Simulation summary

Compound	Symmetry	Case	Theory	Remark	Result
monoclinic hafnium dioxide	P2_1/c	H–Ti complex (H_i–Ti_Hf)	HSE06	-	pair binding energy (positive means attraction) for Ti_Hf^{0} + H_i^{+1} -> (Ti_Hf-H_i)^{+1} 0.19 eV; pair binding energy (positive means attraction) for Ti_Hf^{-1} + H_i^{+1} -> (Ti_Hf-H_i)^{0} 0.59 eV; pair binding energy (positive means attraction) for Ti_Hf^{-1} + H_i^{-1} -> (Ti_Hf-H_i)^{-2} -0.08 eV; pair binding energy (positive means attraction) for Ti_Hf^{-2} + H_i^{-1} -> (Ti_Hf-H_i)^{-3} -0.25 eV
monoclinic zirconium oxide	-	vacancy–Si complex (Vac_Zr–Si_Zr)	PBE0	Si_Zr–v_Zr(-4) may not be converged; v_Zr can rearrange into a lower defect	pair binding energy (positive means attraction) for Si_Zr^{0} + Vac_Zr^{-4} -> (Si_Zr-Vac_Zr)^{-4} 2.14 eV